DFT results

- Ag2CrGaF8 (silver chromium gallium fluoride) (Cmmm): PET-OMat-S (machine-learned potential) lowest q = 0 optical phonon frequency ν_opt (minus sign if imaginary) 45.54 cm^-1
- Ga7As4Sb3 (P1), Se-for-Sb substitution (Se_Sb) (site 1 of 3), 1 in 6: optPBE-vdW (remark: doubtful: it includes the strain energy of another functional's geometry) ΔE_sub -0.43 eV
- intermetallic BaMgPdAl (R3m), (11-20) face, 8.9 Å film: r2SCAN average nearest-neighbor distance 2.775 Å, separation of the film's two opposite outermost atomic planes 7.519 Å, closest atom–atom distance 2.486 Å
- intermetallic YCuPb (P6_3mc), (10-10) face, 7.9 Å film: PBEsol DOS near EF (about ±0.2 eV) 0.601 states/eV per atom
- intermetallic NiAl7 (Fm-3m), Si-for-Al substitution (Si_Al) (next to 12 Al), 1 in 28: r2SCAN DOS near EF (about ±0.4 eV) 0.399 states/eV per atom
- VNi2Zn3 (P4/mmm): HSE06 DOS near EF (about ±0.4 eV) 0.395 states/eV per atom
- Hf3Ti2S10, Se substituting for S (site 3 of 5) in a sheet, 1 in 20: vdW-DF valence band maximum below the vacuum level 6.28 eV
- intermetallic Co5Pt2 (C2/m), (100) face, 8.0 Å film: PBEsol work function φ 4.68 eV
- Ti3TaAl2C2 (P3m1), (11-20) surface, 7.6 Å film: SG4 (remark: doubtful: it includes the strain energy of another functional's geometry) E_surf 2.89 J/m^2
- intermetallic ScIrSn (P-62m), (10-10) face, 6.5 Å film: PBEsol work function φ 3.95 eV
- Y8GaP3Se4 (R-3m), Te substituting for Se (site 2 of 2), 1 in 8: r²SCAN+D3(BJ)-ATM DOS near EF (about ±0.4 eV) 0.275 states/eV per atom
- PtPd4 (I4/m), (110) surface, 13.0 Å film: HSE06 calculated band gap 0.00 eV